Relaxed structures from a DFT study of Cu on Zn's site next to interstitial Li in ZnO (P63mc)

They can include metastable forms, forms that only their symmetry keeps from distorting, and reference structures, such as a clean host or a free molecule. Many lattices were held, and may come from another functional. Learned potentials proposed many of the starting structures, and made any amorphous part.

A supercell with the defect (1 Cu, 1 Li, 36 O and 35 Zn atoms), relaxed in r2SCAN:
73
Lattice="1.6177 -8.4059 -5.2115 -1.6177 8.4059 -5.2115 9.7063 0 -5.2115" pbc="T T T"
O 8.069 -0.991 -13.702
Zn 7.955 0.87 -13.16
Zn 9.696 -1.839 -13.017
O 8.063 0.911 -11.188
O 8.088 -4.659 -11.084
O 4.879 0.935 -11.073
O 8.093 6.514 -11.075
O 6.48 -1.872 -11.05
O 9.704 -1.854 -11.047
O 6.469 3.738 -11.04
Zn 6.54 1.849 -10.453
Zn 3.279 1.88 -10.459
Zn 6.475 -3.734 -10.431
Zn 9.656 -3.699 -10.405
Zn 1.627 -0.982 -10.445
Zn 4.863 -0.927 -10.443
Zn 8.093 -0.871 -10.447
Zn 4.846 4.668 -10.433
Zn 8.093 4.656 -10.426
O 8.03 -6.499 -8.491
O 6.464 -3.738 -8.457
O 1.628 -0.99 -8.479
O 4.856 -0.918 -8.466
O 8.08 -0.929 -8.461
O 3.291 1.898 -8.49
O 6.489 1.87 -8.467
O 4.851 4.663 -8.459
O 3.235 -3.714 -8.429
O 9.678 -3.727 -8.435
O -0.003 1.813 -8.395
O 1.644 4.671 -8.434
O 8.099 4.699 -8.43
Zn -0.003 3.754 -7.951
Zn 1.745 0.873 -7.945
Zn 6.479 3.74 -7.851
Zn 6.454 -7.471 -7.833
Zn 4.848 -4.68 -7.848
Zn 8.069 -4.663 -7.798
Zn 3.263 -1.853 -7.804
Zn 6.463 -1.873 -7.847
Zn 9.703 -1.852 -7.84
Zn 4.877 0.943 -7.831
Zn 8.041 0.901 -7.762
Zn 3.251 3.732 -7.797
Zn 1.628 6.541 -7.83
Zn 4.839 6.516 -7.808
Zn 1.619 -4.526 -7.617
Li -0.003 1.637 -6.442
O 1.638 0.909 -5.972
O 4.853 -4.667 -5.869
O 6.45 -1.879 -5.871
O 4.831 0.942 -5.861
O 0.005 3.703 -5.943
O 1.637 6.516 -5.854
O 3.266 -7.498 -5.77
O 3.233 -1.858 -5.832
O 8.058 0.911 -5.771
O 3.242 3.73 -5.829
O 1.616 -4.644 -5.682
Zn 1.618 -6.571 -5.214
Zn 3.284 -3.705 -5.192
Zn 8.08 -0.983 -5.245
Zn 1.607 -0.876 -5.232
Zn 4.854 -0.917 -5.226
Zn 3.164 1.843 -5.241
Zn 6.43 1.89 -5.248
Zn 1.624 4.659 -5.215
Cu 0.004 2.594 -4.467
O 3.22 1.857 -3.254
O 1.626 -0.938 -3.245
O 4.861 -0.932 -3.247
O 0.002 1.868 -2.814
Zn 1.664 0.895 -2.549

A supercell with the defect (1 Cu, 1 Li, 36 O and 35 Zn atoms), relaxed in HSE06:
73
Lattice="1.6177 -8.4059 -5.2115 -1.6177 8.4059 -5.2115 9.7063 0 -5.2115" pbc="T T T"
O 8.07 -0.99 -13.699
Zn 7.961 0.872 -13.158
Zn 9.696 -1.848 -13.022
O 8.063 0.91 -11.187
O 8.087 -4.658 -11.082
O 6.477 -1.872 -11.051
O 4.878 0.937 -11.072
O 8.091 6.522 -11.074
O 9.703 -1.856 -11.05
O 6.469 3.739 -11.042
Zn 6.539 1.849 -10.457
Zn 3.28 1.883 -10.454
Zn 6.473 -3.734 -10.432
Zn 9.657 -3.7 -10.403
Zn 1.626 -0.977 -10.443
Zn 4.863 -0.926 -10.443
Zn 8.093 -0.875 -10.45
Zn 4.847 4.668 -10.434
Zn 8.092 4.663 -10.433
O 8.032 -6.503 -8.487
O 6.463 -3.738 -8.457
O 1.627 -0.988 -8.476
O 4.854 -0.921 -8.464
O 8.079 -0.927 -8.46
O 3.29 1.895 -8.486
O 6.492 1.867 -8.466
O 4.854 4.662 -8.458
O 3.23 -3.72 -8.432
O 9.68 -3.726 -8.433
O -0.002 1.816 -8.39
O 1.644 4.673 -8.431
O 8.104 4.689 -8.433
Zn 1.739 0.875 -7.94
Zn 6.482 3.738 -7.851
Zn -0.003 3.755 -7.939
Zn 6.454 -7.471 -7.833
Zn 4.846 -4.68 -7.847
Zn 8.07 -4.664 -7.802
Zn 3.26 -1.858 -7.807
Zn 6.463 -1.873 -7.847
Zn 9.702 -1.85 -7.841
Zn 4.879 0.942 -7.833
Zn 8.046 0.904 -7.76
Zn 3.253 3.732 -7.8
Zn 1.627 6.544 -7.832
Zn 4.84 6.516 -7.811
Zn 1.621 -4.537 -7.615
Li -0.004 1.629 -6.436
O 1.638 0.909 -5.968
O 4.852 -4.665 -5.867
O 6.451 -1.878 -5.869
O 4.833 0.942 -5.861
O 0.004 3.712 -5.935
O 1.635 6.523 -5.855
O 3.268 -7.494 -5.766
O 3.233 -1.86 -5.834
O 8.058 0.914 -5.768
O 3.24 3.732 -5.83
O 1.616 -4.643 -5.679
Zn 1.619 -6.567 -5.214
Zn 3.281 -3.705 -5.189
Zn 8.077 -0.978 -5.243
Zn 1.605 -0.879 -5.234
Zn 4.853 -0.918 -5.228
Zn 3.168 1.845 -5.243
Zn 6.43 1.89 -5.245
Zn 1.625 4.666 -5.221
Cu 0.007 2.578 -4.476
O 3.219 1.857 -3.252
O 1.625 -0.935 -3.244
O 4.861 -0.932 -3.247
O 0.003 1.872 -2.81
Zn 1.661 0.898 -2.546

A supercell with the defect (1 Cu, 1 Li, 36 O and 35 Zn atoms), relaxed in PBEsol:
73
Lattice="1.6177 -8.4059 -5.2115 -1.6177 8.4059 -5.2115 9.7063 0 -5.2115" pbc="T T T"
O 8.069 -0.992 -13.704
Zn 7.948 0.867 -13.159
Zn 9.695 -1.839 -13.015
O 8.052 0.903 -11.188
O 8.089 -4.658 -11.082
O 6.477 -1.875 -11.053
O 4.878 0.936 -11.073
O 8.091 6.516 -11.074
O 9.705 -1.853 -11.046
O 6.468 3.738 -11.043
Zn 6.54 1.85 -10.453
Zn 3.277 1.879 -10.459
Zn 6.474 -3.736 -10.43
Zn 9.658 -3.7 -10.405
Zn 1.626 -0.979 -10.446
Zn 4.865 -0.927 -10.443
Zn 8.089 -0.878 -10.446
Zn 4.847 4.668 -10.433
Zn 8.088 4.66 -10.422
O 8.028 -6.5 -8.494
O 6.464 -3.738 -8.457
O 1.627 -0.991 -8.48
O 4.857 -0.919 -8.466
O 8.081 -0.932 -8.462
O 3.291 1.898 -8.492
O 6.487 1.87 -8.468
O 4.852 4.662 -8.46
O 3.238 -3.712 -8.426
O 9.681 -3.73 -8.436
O -0.004 1.809 -8.393
O 1.641 4.67 -8.433
O 8.096 4.699 -8.427
Zn 1.75 0.87 -7.941
Zn -0.003 3.749 -7.946
Zn 6.454 -7.473 -7.831
Zn 4.849 -4.68 -7.844
Zn 8.07 -4.663 -7.8
Zn 3.263 -1.85 -7.801
Zn 6.463 -1.873 -7.845
Zn 9.703 -1.854 -7.839
Zn 4.877 0.942 -7.831
Zn 8.042 0.902 -7.77
Zn 3.251 3.732 -7.798
Zn 6.479 3.738 -7.848
Zn 1.628 6.541 -7.828
Zn 4.839 6.515 -7.81
Zn 1.62 -4.524 -7.616
Li -0.005 1.615 -6.434
O 1.646 0.904 -5.969
O 4.853 -4.667 -5.867
O 6.451 -1.879 -5.87
O 4.832 0.942 -5.861
O 0.006 3.719 -5.94
O 1.637 6.519 -5.853
O 3.262 -7.495 -5.776
O 3.234 -1.86 -5.831
O 8.062 0.915 -5.78
O 3.242 3.731 -5.831
O 1.617 -4.647 -5.685
Zn 1.618 -6.57 -5.207
Zn 3.283 -3.707 -5.191
Zn 8.079 -0.978 -5.248
Zn 1.61 -0.879 -5.229
Zn 4.854 -0.917 -5.226
Zn 3.165 1.846 -5.239
Zn 6.432 1.888 -5.25
Zn 1.63 4.664 -5.211
Cu 0.009 2.62 -4.47
O 3.221 1.858 -3.253
O 1.626 -0.94 -3.244
O 4.86 -0.934 -3.248
O 0.002 1.868 -2.835
Zn 1.664 0.896 -2.553

A supercell with the defect (1 Cu, 1 Li, 36 O and 35 Zn atoms), relaxed in RPBE:
73
Lattice="1.6177 -8.4059 -5.2115 -1.6177 8.4059 -5.2115 9.7063 0 -5.2115" pbc="T T T"
O 8.069 -0.997 -13.701
Zn 7.954 0.867 -13.164
Zn 9.696 -1.843 -13.014
O 8.102 0.939 -11.179
O 8.087 -4.659 -11.093
O 4.891 0.936 -11.069
O 8.097 6.501 -11.074
O 6.49 -1.861 -11.044
O 9.705 -1.852 -11.045
O 6.468 3.74 -11.033
Zn 8.103 -0.852 -10.451
Zn 6.555 1.848 -10.454
Zn 3.286 1.884 -10.459
Zn 6.479 -3.728 -10.432
Zn 9.649 -3.698 -10.409
Zn 1.628 -0.989 -10.442
Zn 4.86 -0.931 -10.445
Zn 8.114 4.636 -10.432
Zn 4.844 4.669 -10.434
O 8.03 -6.495 -8.491
O 6.463 -3.739 -8.458
O 1.627 -0.993 -8.473
O 4.854 -0.918 -8.467
O 8.081 -0.932 -8.466
O 3.289 1.902 -8.488
O 6.487 1.868 -8.47
O 4.85 4.663 -8.46
O 3.23 -3.715 -8.433
O 9.672 -3.727 -8.436
O -0.004 1.807 -8.416
O 1.65 4.674 -8.436
O 8.105 4.695 -8.437
Zn -0.002 3.754 -7.99
Zn 4.845 -4.681 -7.855
Zn 6.462 -1.874 -7.851
Zn 1.744 0.872 -7.941
Zn 6.483 3.74 -7.862
Zn 6.457 -7.471 -7.829
Zn 8.067 -4.662 -7.79
Zn 3.265 -1.854 -7.801
Zn 9.703 -1.851 -7.84
Zn 4.875 0.943 -7.83
Zn 8.03 0.893 -7.76
Zn 3.253 3.734 -7.788
Zn 1.63 6.543 -7.829
Zn 4.838 6.514 -7.802
Zn 1.619 -4.531 -7.614
Li -0.007 1.694 -6.484
O 1.594 0.941 -5.955
O 0.007 3.67 -5.967
O 4.85 -4.665 -5.876
O 6.445 -1.878 -5.874
O 4.816 0.948 -5.858
O 1.637 6.506 -5.853
O 3.277 -7.504 -5.765
O 3.223 -1.845 -5.829
O 8.049 0.903 -5.766
O 3.244 3.736 -5.822
O 1.616 -4.644 -5.67
Zn 6.423 1.891 -5.251
Zn 1.619 -6.579 -5.231
Zn 3.286 -3.696 -5.198
Zn 8.083 -0.995 -5.248
Zn 1.597 -0.856 -5.236
Zn 4.853 -0.912 -5.225
Zn 3.148 1.848 -5.24
Zn 1.605 4.642 -5.218
Cu 0.012 2.547 -4.468
O 1.626 -0.943 -3.25
O 3.222 1.855 -3.254
O 4.864 -0.931 -3.246
O 0.002 1.855 -2.785
Zn 1.675 0.885 -2.545
